Crystal, Symmetry, Method, Magnetic moment [μB/atom]
HfNb5Ge6Sb5Te, P4mm, r²SCAN, 0.0